Zr2Co3Pt [R-3m, #166]
functional: r2SCAN
mean Bader basin volume (Zr): 13.9 Å³
mean Bader basin volume (Co): 13.6 Å³
mean Bader basin volume (Pt): 21.8 Å³

Sc2NiSi3 [Fmmm, #69]
functional: r2SCAN
mean Bader basin volume (Sc): 11.2 Å³
mean Bader basin volume (Ni): 17.4 Å³
mean Bader basin volume (Si): 19.2 Å³

MgSc2VO6 [P1, #1]
functional: r2SCAN+U
mean Bader basin volume (Mg): 4.7 Å³
mean Bader basin volume (Sc): 8.5 Å³
mean Bader basin volume (V): 6.9 Å³
mean Bader basin volume (O): 13.2 Å³

Sc2Co2Sn2C [C2/m]
functional: r2SCAN
mean Bader basin volume (Sc): 11.3 Å³
mean Bader basin volume (Co): 13.7 Å³
mean Bader basin volume (Sn): 26.7 Å³
mean Bader basin volume (C): 13.2 Å³

Ag3Zn5 [Cmmm, #65]
functional: r2SCAN
mean Bader basin volume (Ag): 17.7 Å³
mean Bader basin volume (Zn): 13.7 Å³

Ba2NiPaO6 [Fm-3m, #225]
functional: r2SCAN+U
mean Bader basin volume (Ba): 22.2 Å³
mean Bader basin volume (Ni): 8.2 Å³
mean Bader basin volume (Pa): 14.6 Å³
mean Bader basin volume (O): 13.0 Å³

Rb3BaCe2S6 [C2/m, #12]
functional: r2SCAN+rVV10
mean Bader basin volume (Rb): 28.8 Å³
mean Bader basin volume (Ba): 26.9 Å³
mean Bader basin volume (Ce): 19.8 Å³
mean Bader basin volume (S): 35.3 Å³

Y2BC2 [I4/mmm, #139]
functional: r2SCAN
mean Bader basin volume (Y): 14.4 Å³
mean Bader basin volume (B): 6.6 Å³
mean Bader basin volume (C): 18.4 Å³

Cs2LiNp2S6 [C2/m, #12]
functional: r2SCAN+rVV10
mean Bader basin volume (Cs): 37.1 Å³
mean Bader basin volume (Li): 4.2 Å³
mean Bader basin volume (Np): 18.6 Å³
mean Bader basin volume (S): 33.2 Å³

HfNbSn4 [I4/mcm, #140]
functional: r2SCAN
mean Bader basin volume (Hf): 16.9 Å³
mean Bader basin volume (Nb): 17.4 Å³
mean Bader basin volume (Sn): 26.9 Å³

BaMg2ZnIn [I4mm, #107]
functional: r2SCAN
mean Bader basin volume (Ba): 30.3 Å³
mean Bader basin volume (Mg): 11.3 Å³
mean Bader basin volume (Zn): 39.4 Å³
mean Bader basin volume (In): 47.7 Å³

SrCa5Au6 [Cmmm, #65]
functional: r2SCAN
mean Bader basin volume (Sr): 18.5 Å³
mean Bader basin volume (Ca): 13.9 Å³
mean Bader basin volume (Au): 33.6 Å³

C20H34N4O18U2 [P-1]
functional: r2SCAN+rVV10
mean Bader basin volume (N): 9.2 Å³
mean Bader basin volume (H): 5.3 Å³
mean Bader basin volume (U): 14.6 Å³
mean Bader basin volume (C): 6.8 Å³
mean Bader basin volume (O): 17.0 Å³

In12Ga4Rh2O15 [Pmn2_1, #31]
functional: r2SCAN
mean Bader basin volume (In): 17.6 Å³
mean Bader basin volume (Ga): 8.7 Å³
mean Bader basin volume (Rh): 22.1 Å³
mean Bader basin volume (O): 13.7 Å³

HfRhAl2 [Cmcm, #63]
functional: r2SCAN
mean Bader basin volume (Hf): 15.2 Å³
mean Bader basin volume (Rh): 30.0 Å³
mean Bader basin volume (Al): 10.5 Å³

Cs2K3NiAs2 [P63/mmc]
functional: r2SCAN+rVV10
mean Bader basin volume (Cs): 43.8 Å³
mean Bader basin volume (K): 24.7 Å³
mean Bader basin volume (Ni): 27.8 Å³
mean Bader basin volume (As): 48.4 Å³

CaIrPN [P4/nmm, #129]
functional: r2SCAN
mean Bader basin volume (Ca): 12.8 Å³
mean Bader basin volume (Ir): 18.3 Å³
mean Bader basin volume (P): 10.5 Å³
mean Bader basin volume (N): 18.9 Å³

Ca2NiZn3Ge4 [P-4m2, #115]
functional: r2SCAN
mean Bader basin volume (Ca): 14.1 Å³
mean Bader basin volume (Ni): 16.0 Å³
mean Bader basin volume (Zn): 16.4 Å³
mean Bader basin volume (Ge): 22.4 Å³

C5H4N4O [P2_1/c, #14]
functional: r2SCAN+rVV10
mean Bader basin volume (C): 9.1 Å³
mean Bader basin volume (H): 4.9 Å³
mean Bader basin volume (O): 16.0 Å³
mean Bader basin volume (N): 12.6 Å³

KNpTeSe [R3m]
functional: r2SCAN+rVV10
mean Bader basin volume (K): 22.6 Å³
mean Bader basin volume (Np): 23.3 Å³
mean Bader basin volume (Te): 48.0 Å³
mean Bader basin volume (Se): 39.9 Å³

Mo8P5 [Pm]
functional: r2SCAN
mean Bader basin volume (Mo): 14.0 Å³
mean Bader basin volume (P): 14.7 Å³

RbTl2TiBr6 [P-1, #2]
functional: r2SCAN+U+rVV10
mean Bader basin volume (Rb): 28.7 Å³
mean Bader basin volume (Tl): 35.8 Å³
mean Bader basin volume (Ti): 10.3 Å³
mean Bader basin volume (Br): 38.5 Å³

TaRh3Zn2 [P4/mmm, #123]
functional: r2SCAN
mean Bader basin volume (Ta): 12.3 Å³
mean Bader basin volume (Rh): 17.0 Å³
mean Bader basin volume (Zn): 11.2 Å³

Na2HgGeO4 [Pmn21]
functional: r2SCAN
mean Bader basin volume (Na): 8.8 Å³
mean Bader basin volume (Hg): 23.3 Å³
mean Bader basin volume (Ge): 8.2 Å³
mean Bader basin volume (O): 17.2 Å³

PdAuZnGa [F-43m, #216]
functional: r2SCAN
mean Bader basin volume (Pd): 17.1 Å³
mean Bader basin volume (Au): 19.7 Å³
mean Bader basin volume (Zn): 11.2 Å³
mean Bader basin volume (Ga): 12.3 Å³

C3H4F3NO [P2_1/c, #14]
functional: r2SCAN+rVV10
mean Bader basin volume (C): 5.7 Å³
mean Bader basin volume (H): 5.0 Å³
mean Bader basin volume (O): 17.1 Å³
mean Bader basin volume (N): 13.3 Å³
mean Bader basin volume (F): 15.1 Å³

CsTlTiO3 [Cmcm, #63]
functional: r2SCAN
mean Bader basin volume (Cs): 35.0 Å³
mean Bader basin volume (Tl): 29.1 Å³
mean Bader basin volume (Ti): 7.9 Å³
mean Bader basin volume (O): 16.5 Å³

WMo3 [Immm]
functional: r2SCAN
mean Bader basin volume (W): 16.8 Å³
mean Bader basin volume (Mo): 15.3 Å³

InTaVO6 [C2/c, #15]
functional: r2SCAN+U
mean Bader basin volume (In): 11.8 Å³
mean Bader basin volume (Ta): 8.9 Å³
mean Bader basin volume (V): 6.8 Å³
mean Bader basin volume (O): 12.7 Å³

PaO(PO4) [C2/c, #15]
functional: r2SCAN
mean Bader basin volume (Pa): 16.2 Å³
mean Bader basin volume (P): 2.8 Å³
mean Bader basin volume (O): 18.2 Å³

BaLaNi2Ge4 [Amm2, #38]
functional: r2SCAN
mean Bader basin volume (Ba): 24.1 Å³
mean Bader basin volume (La): 22.2 Å³
mean Bader basin volume (Ni): 15.2 Å³
mean Bader basin volume (Ge): 21.8 Å³

Pd2AlBi [P4/mmm]
functional: r2SCAN
mean Bader basin volume (Pd): 20.8 Å³
mean Bader basin volume (Al): 6.7 Å³
mean Bader basin volume (Bi): 23.5 Å³